Computed values

Task: estimate the Stillinger-Weber (force field) result for Zn5S4Se (R3m, rhombohedral) (-1.5% uniaxial strain along [11-20]).
Answer: volume 20.3 Å³/atom

Task: estimate the SevenNet-0 (machine-learned potential) result for WMo2N3 (P-3m1, trigonal).
Answer: elastic Debye temperature 521.8 K